DFT results

GGA-PBEsol gives Na3MoO3F3 in R3, rhombohedral a min. optical phonon freq. at Γ (imag. as negative) of 123.7 cm^-1, a mean electronic dielectric constant ε∞ of 2.545, a n∞ (orientational average) of 1.595 and a linear birefringence (e-ray index minus o-ray index) of -0.093. GGA-PBEsol gives KBeP in P-6m2, hexagonal a min. optical phonon freq. at Γ (imag. as negative) of 130.8 cm^-1. GGA-PBEsol predicts that NbCr2C2 in R-3m, rhombohedral (+1.5% [1-100] uniaxial strain, lateral dimensions fixed) has a min. optical phonon freq. at Γ (imag. as negative) of 143.0 cm^-1. r²SCAN predicts that Ga2Se5 in I4/m, tetragonal has a min. optical phonon freq. at Γ (imag. as negative) of 93.29 cm^-1, a κl,avg (300 K) of 2.877 W/(m K), a κL perpendicular to c at 300 K of 2.208 W/(m K), a phonon thermal conductivity along the c-axis at 300 K of 4.215 W/(m K) and a lattice thermal conductivity (κxx + κyy + κzz)/3 at 300 K with one isotope per element of 2.913 W/(m K). GGA-PBEsol predicts that Ti2ZnGa3 in R-3m has a min. optical phonon freq. at Γ (imag. as negative) of 45.78 cm^-1, a phonon-limited basal-plane resistivity at 300 K of 31.89 μΩ cm, a phonon-limited electrical resistivity ρc at 300 K of 35.74 μΩ cm, an EPC constant λ of 0.158 and an electron mean free path at 300 K of 6.364 nm. r²SCAN predicts that Ta4NiCo in I422, tetragonal (under uniaxial strain of +1.5% in the [001] direction) has a min. optical phonon freq. at Γ (imag. as negative) of 64.44 cm^-1. GGA-PBEsol gives B4N3P in Cm, monoclinic a min. optical phonon freq. at Γ (imag. as negative) of 300.4 cm^-1. r²SCAN gives MgCrF6 in R-3, rhombohedral a min. optical phonon freq. at Γ (imag. as negative) of 117.3 cm^-1. r²SCAN gives Ni3Sn-type Mn3Sn a min. optical phonon freq. at Γ (imag. as negative) of 100.9 cm^-1. PET-OMAD-S (machine-learned potential) predicts that MgZn3Se3Te in P3m1 (+0.5% biaxial strain in the (11-20) plane) has a min. optical phonon freq. at Γ (imag. as negative) of 36.74 cm^-1. GGA-PBEsol predicts that chalcopyrite AISe in I-42d, tetragonal has a min. optical phonon freq. at Γ (imag. as negative) of 26.07 cm^-1. rVV10 gives TiReS2Te2 in P3m1, trigonal a min. optical phonon freq. at Γ (imag. as negative) of 23.32 cm^-1. r²SCAN gives TlCdInCl6 in P312, trigonal (cell parameters taken from TlHgInCl6) a min. optical phonon freq. at Γ (imag. as negative) of 34.03 cm^-1. SevenNet-0 (machine-learned potential) gives ZrPtZn in P-62m (on the lattice of ZrPtAl) a min. optical phonon freq. at Γ (imag. as negative) of 15.74 cm^-1. PET-OMat-S (machine-learned potential) gives VHfTaO6 in P42nm a min. optical phonon freq. at Γ (imag. as negative) of 55.40 cm^-1. r2SCAN+D3(BJ) predicts that indium(II) sulfide in R-3m, rhombohedral (-3% biaxial (0001) strain at constant perpendicular cell length) has a min. optical phonon freq. at Γ (imag. as negative) of 48.48 cm^-1.